crystal, case, method, remark, result, observed
Fm-3m BaF2(111) on P-6m2 WN(0001), -, r2SCAN+rVV10, an idealized interface; this method failed its lab check, inverse interface capacitance with relaxed ions -0.6 m²/F; added equivalent oxide thickness with relaxed ions -0.2 Å, -
"La0.5Y0.5ScO3–SrZr0.75Hf0.25O3 heterointerface, (001) orientation, at the in-plane lattice constant of SrZr0.75Hf0.25O3", -, a dielectric-dependent hybrid with spin–orbit coupling, this method failed a lab check: barrier for electrons, electron barrier from the first layer into the second -0.670 eV, -
KNdS2(10-14) on top of ZnSnAs2(110), -, r2SCAN+rVV10, -, work of separation 0.52 J/m²; shortest distance across 2.44 Å; interface dipole -0.93 eV, -
WSeTe/Mo0.75W0.25Te2 vdW heterojunction, -, HSE06 with r2SCAN's spin-orbit shift, -, computed lower sheet's gap 1.328 eV; computed upper sheet's gap 1.493 eV, -
CsS(011) on top of MgB7(001), -, r2SCAN+rVV10, -, work of separation 0.98 J/m²; shortest distance across 1.89 Å; interface dipole -1.10 eV, -
bilayer InOBr, -, r2SCAN+rVV10, this method failed a lab check: normal stiffness, normal stiffness 36.4 GPa/nm, -
TiSb2(110) on top of triclinic HfZrO4(110) [baddeleyite (110)], -, r2SCAN+rVV10, this method failed a lab check: work of separation, work of separation 0.98 J/m², -
LaOCl(001) on top of Ni(110), -, r2SCAN+rVV10, an idealized interface; this method failed its lab check, inverse interface capacitance with relaxed ions -0.5 m²/F; added equivalent oxide thickness with relaxed ions -0.2 Å, -
β-Al0.5Ga1.5O3/β-Al0.75In0.25GaO3 on β-Al0.5Ga1.5O3(001), -, a dielectric-dependent hybrid with spin–orbit coupling, this method failed a lab check: barrier for holes, hole barrier from the first layer into the second 0.022 eV, -
Eu on AlGaSb2(001), -, r²SCAN, -, interface energy -2.82 J/m², -
Ru(0001) on MoN(0001) (δ-MoN structure), -, r2SCAN+rVV10, -, work of separation 3.97 J/m²; work of adhesion (at most twice the metal's surface energy) 3.97 J/m²; contact angle 77 degrees; spacing 1.27 Å, -
Pmna PdP2O6(010) on F-43m InAs(110), -, r2SCAN+rVV10, -, shortest distance across 2.16 Å, -
S substituting for N at the In0.25Ga0.75N/GaN(0001) heterointerface, 2.85×10¹⁴ atoms/cm², r²SCAN, -, segregation energy (from the interior of GaN) -0.49 eV; segregation energy (from the interior of In0.25Ga0.75N) -0.14 eV; partition energy (inside In0.25Ga0.75N less inside GaN) -0.35 eV, -
P2/c ZnWO4(110) on R-3c InBO3(10-14), -, r2SCAN+rVV10, -, work of separation 1.45 J/m²; shortest distance across 2.07 Å; interface dipole 1.71 eV, -
"F-43m GaAs(110) on P-4m2 AlInP2(100) [zincblende (110)], fit 3", -, r2SCAN+rVV10 with HSE06 band edges, this method missed its lab check, valence offset (film less substrate) 0.68 eV; conduction offset (film less substrate) -0.20 eV, "the interface of GaAs with In0.5Al0.5P: valence band offset = 0.62 eV (GaAs's edge is the higher), conduction band offset = 0.31 eV (In0.5Al0.5P's edge is the higher)"
"KTa0.25Nb0.75O3–BaHf0.25Ti0.75O3 heterointerface, (001) orientation, at the in-plane lattice constant of BaHf0.25Ti0.75O3", -, a dielectric-dependent hybrid with spin–orbit coupling, -, hole barrier from the first layer into the second 0.046 eV; computed first layer's gap 2.931 eV; computed second layer's gap 3.423 eV, -
PtCoO2(01-12) on top of orthorhombic BaTiO3(010), -, r2SCAN+rVV10, this method failed a lab check: work of separation, work of separation 0.90 J/m², -
AgCuS(010)/GaP(110) heterointerface, -, r2SCAN+rVV10 with HSE06 band edges, -, valence offset (film less substrate) 0.59 eV; conduction offset (film less substrate) -0.50 eV, -
ML GeSe/Td-MoTe2 interface, -, r2SCAN+rVV10, -, unrelaxed work of separation 0.325 J/m²; spacing 3.289 Å; work function of the contact 4.740 eV; change of vacuum level on adding the sheet 0.050 eV, -
"GaAsP (25% P)–AlGaAs (6.25% Al) heterointerface, (001) orientation, at the in-plane lattice constant of GaAs0.8125Sb0.1875", -, HSE06 with spin–orbit coupling, -, electron barrier from the first layer into the second -0.097 eV; hole barrier from the first layer into the second -0.008 eV; computed first layer's gap 1.270 eV; computed second layer's gap 1.165 eV, -
Pd(100) on top of ScNiBi(100), -, r2SCAN+rVV10, this method failed a lab check: work of separation, work of separation 3.33 J/m², -
monolayer GaTe on TiTe2, -, r2SCAN+rVV10 with HSE06 band edges, "this method failed a lab check: a barrier's change between two contacts, against spectra", electron barrier 1.312 eV; hole barrier 0.81 eV, -
Fd-3m Bi2Ir2O7(110) on R-3m RbErO2(10-14), -, r2SCAN+rVV10 with HSE06 band edges, this method failed a lab check: a barrier's change between two metals on one substrate; 4f levels left out, electron barrier 2.62 eV; hole barrier 2.47 eV, -
c-BN(001)–Re2P interface, -, r2SCAN with HSE06 band edges, this method failed its lab check, electron barrier 2.85 eV; hole barrier 2.93 eV, -
NbPt2 on CdS(10-10), -, r²SCAN, -, interface energy 1.30 J/m², -
6H-SiC(0001)–Nb6C5 interface, -, r²SCAN, -, interface energy 1.63 J/m², -
Os(0001) on SrHfO3(001) (orthorhombic perovskite structure), -, r2SCAN+rVV10, this method failed a lab check: a work of adhesion's change between two substrates, work of separation 1.79 J/m²; work of adhesion (at most twice the metal's surface energy) 1.79 J/m²; contact angle 121 degrees, -
GaN/In0.1875Al0.8125N on ZnO(0001), -, HSE06 with spin–orbit coupling, -, electron barrier from the first layer into the second 0.387 eV; computed first layer's gap 3.036 eV; computed second layer's gap 3.665 eV, -
Fm-3m Co2FeGa(110) on I-42d MgSiAs2(101), -, r2SCAN+rVV10 with HSE06 band edges, this method failed a lab check: a barrier's change between two metals on one substrate, electron barrier 1.09 eV; hole barrier 0.67 eV, -
Zr0.6Si0.4O1.22N0.52 deposited on 4H-SiC, -, r²SCAN, a learned potential made the glass, insulator density 4.147 g/cm³; insulator's optical permittivity 4.102, -
TiC(100) on top of CuBSe2(110), -, r2SCAN+rVV10, this method failed a lab check: work of separation, work of separation 0.57 J/m², -
rutile-type SiO2(110)/Os(0001) interface, -, r2SCAN+rVV10 with HSE06 band edges, -, electron barrier 4.00 eV, -